| crystal | space group | case | method | result |
|---|---|---|---|---|
| TiCs2Ge3O9 | P6_3/m, no. 176 | (0001) in-plane biaxial strain of -1.5% | PET-MAD-S 1.6 (machine-learned potential) | E_strain 2.735 meV/atom; direction-averaged in-plane stress σip (positive for tension) -1.918 GPa |
| manganese sulfide | Cmc2_1, no. 36 | -2.25% strain along the [100] axis, no transverse cell relaxation | MACE-MPA-0 (machine-learned potential) | E_strain 1.551 meV/atom; axial stress under uniaxial loading (tensile positive) -0.908 GPa |
| ordered Na0.25Rb0.75H | Pmmm, no. 47 | under uniaxial strain of +1% in the [010] direction | PBE | E_strain -0.019 meV/atom; axial stress under uniaxial loading (tensile positive) 0.241 GPa |
| yttrium chloride | - | 2D sheet, biaxial strain ε∥ = +1.5% | r2SCAN | E_strain 0.717 meV/atom; average in-plane stress (tensile positive) 0.391 N/m |
| Sn4As3 (tin arsenide) | R-3m, no. 166 | under uniaxial strain of +1.2% in the [1-100] direction | PET-MAD-S 1.6 (machine-learned potential) | E_strain 0.694 meV/atom; axial stress under uniaxial loading (tensile positive) 0.797 GPa |
| layered hexagonal aluminum nitride | P6_3/mmc, no. 194 | (10-10) in-plane biaxial strain of -0.75% | SevenNet-l3i5 (machine-learned potential) | E_strain 0.941 meV/atom; direction-averaged in-plane stress σip (positive for tension) -2.055 GPa |
| MgZn4O5 | C2/m | -1% biaxial strain in the (001) plane | r2SCAN | E_strain 1.826 meV/atom; direction-averaged in-plane stress σip (positive for tension) -3.084 GPa |
| ordered Sn0.25Si0.75C | P3m1, no. 156 | +2.25% biaxial (0001) strain at constant perpendicular cell length | LDA | E_strain 17.66 meV/atom; direction-averaged in-plane stress σip (positive for tension) 10.71 GPa |
| Bi6Te5Se | P3m1, no. 156 | -3% biaxial (0001) strain at constant perpendicular cell length | GFN1-xTB (tight binding) | E_strain 28.89 meV/atom; direction-averaged in-plane stress σip (positive for tension) -5.512 GPa |
| RhCuAl2 | Fm-3m | +2.25% shear strain between [001] and [110] | MACE-MPA-0 (machine-learned potential) | E_strain 1.961 meV/atom; τ_shear 2.102 GPa |
| IGZO | R3m, no. 160 | applied [0001]–[1-100] shear of +1.12% | PBEsol | E_strain 0.284 meV/atom; τ_shear 0.680 GPa |
| Cd6SeSTe4 | P3, no. 143 | +2.4% strain along the [1-100] axis, no transverse cell relaxation | LDA | E_strain 3.389 meV/atom; axial stress under uniaxial loading (tensile positive) 1.647 GPa |
| ordered Sn0.5Ge0.5S2 | P2/m, no. 10 | applied [010]–[001] shear of +4.5% | PET-OMat-S+D3(BJ) (machine-learned potential) | E_strain 6.316 meV/atom; τ_shear 2.119 GPa |
| In4NPAs2 | Pm, no. 6 | under uniaxial strain of +2.4% in the [010] direction | PBE | E_strain 3.325 meV/atom; axial stress under uniaxial loading (tensile positive) 1.811 GPa |
| SnGe2SiO8 | C2/m | +1% biaxial strain in the (001) plane | MACE-MPA-0 (machine-learned potential) | E_strain 2.333 meV/atom; direction-averaged in-plane stress σip (positive for tension) 3.735 GPa |
| indium phosphide | - | +3% biaxial (001) strain at constant perpendicular cell length | GFN1-xTB (tight binding) | E_strain 20.31 meV/atom; direction-averaged in-plane stress σip (positive for tension) 3.790 GPa |
| CsHSO4 | P21/c | -2.4% uniaxial strain along [100], other dimensions held | PBEsol | E_strain 0.968 meV/atom; axial stress under uniaxial loading (tensile positive) -0.701 GPa |
| VP2O7 | P21 | +1.2% biaxial strain in the (100) plane | SevenNet-0 (machine-learned potential) | E_strain 0.908 meV/atom; direction-averaged in-plane stress σip (positive for tension) 0.910 GPa |
| Ta2NbSi6 (tantalum niobium silicide) | C222, no. 21 | (001) in-plane biaxial strain of +2% | PBEsol | E_strain 14.54 meV/atom; direction-averaged in-plane stress σip (positive for tension) 7.903 GPa |
| Ba4HfZr3O12 | Im-3m | +2% biaxial strain in the (001) plane | PET-OMAD-S (machine-learned potential) | E_strain 11.83 meV/atom; direction-averaged in-plane stress σip (positive for tension) 6.236 GPa |
| LiBaGaP2 (lithium barium gallium phosphide) | I-4m2, no. 119 | under uniaxial strain of +2% in the [001] direction | MACE-MPA-0 (machine-learned potential) | E_strain 1.866 meV/atom; axial stress under uniaxial loading (tensile positive) 1.399 GPa |
| YScAl2N4 | P2/m | -0.5% biaxial strain in the (001) plane | optB88-vdW | E_strain 0.840 meV/atom; direction-averaged in-plane stress σip (positive for tension) -2.529 GPa |
| GaInSeTe | Ima2, no. 46 | (001) in-plane biaxial strain of -2.4% | PET-OMat-S (machine-learned potential) | E_strain 5.161 meV/atom; direction-averaged in-plane stress σip (positive for tension) -1.216 GPa |
| SrCaNi5Zn5 | Cmm2 | +3% uniaxial strain along [100] | MACE-MPA-0 (machine-learned potential) | E_strain 3.711 meV/atom; axial stress under uniaxial loading (tensile positive) 2.396 GPa |